Relaxed structures from a DFT study of CHCHC adsorbed on Ru/Si-terminated CsCl-type RuSi(110) precovered with 14.4 Si per nm²

They can include metastable forms and reference structures, such as a clean host or a free molecule. Learned potentials proposed many of the starting structures, and made any amorphous part.

A slab (C3H2Ru32Si46), relaxed in rev-vdW-DF2 with the first 32 atoms held:
83
Lattice="10.1525 0 0 -3.3842 9.5719 0 0 0 25" pbc="T T F"
Ru 0.846 1.196 6
Si 3.384 1.196 6
Ru 5.922 1.196 6
Si 8.46 1.196 6
Si 0 3.59 6
Ru 2.538 3.59 6
Si 5.076 3.59 6
Ru 7.614 3.59 6
Ru -0.846 5.982 6
Si 1.692 5.982 6
Ru 4.23 5.982 6
Si 6.768 5.982 6
Si -1.692 8.375 6
Ru 0.846 8.375 6
Si 3.384 8.375 6
Ru 5.922 8.375 6
Si 0 0 8.072
Ru 2.538 0 8.072
Si 5.076 0 8.072
Ru 7.614 0 8.072
Ru -0.846 2.393 8.072
Si 1.692 2.393 8.072
Ru 4.23 2.393 8.072
Si 6.768 2.393 8.072
Si -1.692 4.786 8.072
Ru 0.846 4.786 8.072
Si 3.384 4.786 8.072
Ru 5.922 4.786 8.072
Ru -2.538 7.179 8.072
Si 0 7.179 8.072
Ru 2.538 7.179 8.072
Si 5.076 7.179 8.072
Ru 2.549 3.591 10.128
Si 5.104 3.638 10.133
Ru 7.606 3.589 10.112
Si -1.67 8.399 10.131
Ru 0.827 8.374 10.132
Ru 5.929 8.388 10.122
Si 8.418 1.145 10.16
Ru 0.885 1.187 10.17
Si 3.406 1.239 10.17
Ru 5.896 1.208 10.176
Si -0.019 3.534 10.153
Si 1.657 5.934 10.156
Ru -0.853 5.974 10.159
Ru 4.235 5.992 10.155
Si 6.807 6.028 10.157
Si 3.374 8.331 10.152
Si 1.766 9.434 12.127
Si 0.033 0.051 12.213
Ru 9.148 2.253 12.176
Si 1.71 2.361 12.248
Si 6.713 2.473 12.16
Ru 0.768 4.586 12.208
Si -1.653 4.728 12.173
Si 3.334 4.835 12.177
Ru 6.059 4.936 12.226
Ru 2.365 7.029 12.228
Si -0.045 7.182 12.193
Si 5.099 7.155 12.174
Ru -2.46 7.395 12.23
Ru 4.16 9.371 12.226
Ru 2.73 0.155 12.31
Ru 4.274 2.653 12.27
Si 4.291 1.152 14.079
Si 7.577 5.957 14.293
Si -0.154 1.39 14.43
Si 7.789 2.168 14.4
Si -0.307 5.25 14.398
Si 3.272 6.245 14.422
Si 6.465 0.254 14.466
Si 1.046 3.384 14.52
Si 4.005 3.887 14.485
Si 1.062 7.161 14.523
Si 4.68 8.135 14.49
Si 7.143 8.377 14.516
Si 6.332 4.061 14.63
Si -0.68 8.863 14.783
C 3.207 0.892 15.558
C 2.628 3.315 15.696
C 2.574 1.913 16.186
H 2.465 4.078 16.476
H 1.844 1.703 16.983

A slab (C3H2Ru32Si46), relaxed in rev-vdW-DF2 with the first 32 atoms held:
83
Lattice="10.1525 0 0 -3.3842 9.5719 0 0 0 25" pbc="T T F"
Ru 0.846 1.196 6
Si 3.384 1.196 6
Ru 5.922 1.196 6
Si 8.46 1.196 6
Si 0 3.59 6
Ru 2.538 3.59 6
Si 5.076 3.59 6
Ru 7.614 3.59 6
Ru -0.846 5.982 6
Si 1.692 5.982 6
Ru 4.23 5.982 6
Si 6.768 5.982 6
Si -1.692 8.375 6
Ru 0.846 8.375 6
Si 3.384 8.375 6
Ru 5.922 8.375 6
Si 0 0 8.072
Ru 2.538 0 8.072
Si 5.076 0 8.072
Ru 7.614 0 8.072
Ru -0.846 2.393 8.072
Si 1.692 2.393 8.072
Ru 4.23 2.393 8.072
Si 6.768 2.393 8.072
Si -1.692 4.786 8.072
Ru 0.846 4.786 8.072
Si 3.384 4.786 8.072
Ru 5.922 4.786 8.072
Ru -2.538 7.179 8.072
Si 0 7.179 8.072
Ru 2.538 7.179 8.072
Si 5.076 7.179 8.072
Si 8.424 1.143 10.146
Ru 0.848 1.206 10.129
Si 3.407 1.245 10.146
Ru 2.531 3.599 10.15
Si 5.1 3.617 10.146
Ru 7.607 3.587 10.127
Ru 4.235 5.98 10.149
Si 6.802 6.013 10.145
Si 3.35 8.314 10.142
Si -1.675 8.407 10.145
Ru 0.837 8.374 10.117
Ru 5.948 8.364 10.124
Ru 5.898 1.198 10.151
Si -0.014 3.549 10.188
Si 1.653 5.924 10.167
Ru -0.85 5.97 10.185
Si -0.061 7.258 12.139
Si 0.065 0.01 12.158
Ru 2.626 0.122 12.187
Ru 9.15 2.22 12.189
Si 1.656 2.34 12.228
Si 6.712 2.419 12.169
Si -1.641 4.71 12.194
Si 3.411 4.831 12.203
Ru 6.04 4.917 12.214
Ru 2.357 7.023 12.197
Si 5.086 7.148 12.186
Ru 4.147 9.373 12.16
Si 1.732 9.518 12.169
Ru 4.272 2.578 12.26
Ru 0.774 4.558 12.322
Ru -2.485 7.346 12.283
Si 4.208 1.128 14.285
Si 9.684 1.105 14.281
Si 7.504 5.891 14.282
Si 6.456 0.348 14.356
Si 7.714 2.323 14.445
Si 3.207 6.132 14.436
Si 0.977 6.837 14.387
Si 3.753 3.669 14.511
Si 4.486 8.079 14.477
Si 6.87 8.299 14.533
Si -0.411 8.753 14.45
Si 6.093 4.088 14.561
Si -0.42 4.974 14.555
Si 1.343 3.449 14.761
C 0.962 1.712 15.256
C -1.865 8.888 15.72
C 1.618 0.777 16.007
H -1.659 8.225 16.574
H 2.357 1.069 16.767

A slab (C3H2Ru32Si46), relaxed in rev-vdW-DF2 with the first 32 atoms held:
83
Lattice="10.1525 0 0 -3.3842 9.5719 0 0 0 25" pbc="T T F"
Ru 0.846 1.196 6
Si 3.384 1.196 6
Ru 5.922 1.196 6
Si 8.46 1.196 6
Si 0 3.59 6
Ru 2.538 3.59 6
Si 5.076 3.59 6
Ru 7.614 3.59 6
Ru -0.846 5.982 6
Si 1.692 5.982 6
Ru 4.23 5.982 6
Si 6.768 5.982 6
Si -1.692 8.375 6
Ru 0.846 8.375 6
Si 3.384 8.375 6
Ru 5.922 8.375 6
Si 0 0 8.072
Ru 2.538 0 8.072
Si 5.076 0 8.072
Ru 7.614 0 8.072
Ru -0.846 2.393 8.072
Si 1.692 2.393 8.072
Ru 4.23 2.393 8.072
Si 6.768 2.393 8.072
Si -1.692 4.786 8.072
Ru 0.846 4.786 8.072
Si 3.384 4.786 8.072
Ru 5.922 4.786 8.072
Ru -2.538 7.179 8.072
Si 0 7.179 8.072
Ru 2.538 7.179 8.072
Si 5.076 7.179 8.072
Si 3.384 1.213 10.128
Ru 5.9 1.204 10.104
Si 8.456 1.173 10.121
Si 5.074 3.614 10.132
Ru 7.6 3.6 10.106
Si 3.38 8.348 10.131
Ru 0.854 8.359 10.135
Ru 5.939 8.369 10.132
Ru 0.866 1.187 10.15
Si -0.008 3.564 10.18
Ru 2.514 3.61 10.165
Ru -0.845 5.968 10.174
Si 1.698 5.962 10.208
Ru 4.237 5.996 10.185
Si 6.782 6.001 10.175
Si -1.699 8.389 10.153
Si 5.077 0.012 12.108
Ru 9.189 2.29 12.142
Si 6.741 2.429 12.103
Si -0.002 7.205 12.093
Ru 4.182 9.498 12.124
Ru 2.58 0.068 12.225
Si 1.731 2.361 12.213
Ru 4.267 2.442 12.165
Si 8.468 4.702 12.179
Si 3.394 4.797 12.221
Ru 5.967 4.828 12.239
Ru 0.791 4.659 12.316
Ru 2.469 7.138 12.309
Ru -2.499 7.248 12.267
Si 5.127 7.186 12.279
Si 6.773 9.551 12.266
Si 7.711 1.565 14.222
Si 3.971 0.464 14.342
Si 7.246 5.54 14.305
Si 0.934 6.585 14.299
Si -0.937 8.16 14.305
Si 2.892 9.176 14.29
Si -0.144 1.107 14.444
Si 0.987 3.183 14.446
Si 6.185 3.437 14.44
Si 4.085 7.163 14.45
Si 3.964 2.788 14.55
Si -0.635 4.818 14.493
Si 6.817 7.901 14.618
C 2.561 3.697 15.407
Si 2.68 5.652 15.611
C 2.539 3.727 16.918
C 2.611 5.007 17.358
H 2.471 2.816 17.53
H 2.614 5.355 18.389

A slab (C3H2Ru32Si46), relaxed in rev-vdW-DF2 with the first 32 atoms held:
83
Lattice="10.1525 0 0 -3.3842 9.5719 0 0 0 25" pbc="T T F"
Ru 0.846 1.196 6
Si 3.384 1.196 6
Ru 5.922 1.196 6
Si 8.46 1.196 6
Si 0 3.59 6
Ru 2.538 3.59 6
Si 5.076 3.59 6
Ru 7.614 3.59 6
Ru -0.846 5.982 6
Si 1.692 5.982 6
Ru 4.23 5.982 6
Si 6.768 5.982 6
Si -1.692 8.375 6
Ru 0.846 8.375 6
Si 3.384 8.375 6
Ru 5.922 8.375 6
Si 0 0 8.072
Ru 2.538 0 8.072
Si 5.076 0 8.072
Ru 7.614 0 8.072
Ru -0.846 2.393 8.072
Si 1.692 2.393 8.072
Ru 4.23 2.393 8.072
Si 6.768 2.393 8.072
Si -1.692 4.786 8.072
Ru 0.846 4.786 8.072
Si 3.384 4.786 8.072
Ru 5.922 4.786 8.072
Ru -2.538 7.179 8.072
Si 0 7.179 8.072
Ru 2.538 7.179 8.072
Si 5.076 7.179 8.072
Ru 0.822 1.214 10.143
Ru 7.638 3.562 10.14
Ru -0.802 5.954 10.148
Ru 4.233 5.967 10.133
Si 6.783 5.975 10.108
Si -1.705 8.416 10.137
Ru 5.896 8.363 10.109
Si 3.373 1.202 10.215
Ru 5.909 1.187 10.159
Si 8.442 1.176 10.174
Si 0.003 3.579 10.164
Ru 2.549 3.602 10.158
Si 5.095 3.58 10.159
Si 1.692 5.967 10.164
Ru 0.794 8.417 10.155
Si 3.367 8.354 10.162
Si 1.772 2.456 12.133
Ru -2.524 7.199 12.126
Si 6.682 9.484 12.129
Si 6.809 2.321 12.231
Si -1.622 4.772 12.151
Ru 5.981 4.811 12.159
Ru 2.433 7.135 12.153
Si 5.091 7.123 12.197
Si -0.063 7.295 12.152
Si 1.699 9.544 12.211
Ru 4.197 9.492 12.215
Ru 2.379 0.066 12.29
Ru 9.278 2.311 12.26
Ru 4.271 2.417 12.264
Ru 0.834 4.701 12.345
Si 3.483 4.828 12.274
Si 0.631 1.296 14.062
Si 7.379 5.577 14.179
Si 1.046 6.63 14.274
Si 6.095 3.641 14.352
Si 3.332 6.044 14.43
Si 4.566 8.039 14.435
Si 4.482 0.89 14.5
Si 8.327 2.755 14.453
Si 1.486 3.434 14.491
Si -0.339 8.584 14.464
Si 6.834 0.455 14.567
Si 3.842 3.153 14.629
Si -0.485 4.807 14.551
Si -2.544 7.8 14.591
C 6.142 8.647 15.169
C 9.588 0.482 15.573
C 8.277 1.264 15.596
H 0.059 0.692 16.46
H 7.944 1.557 16.605
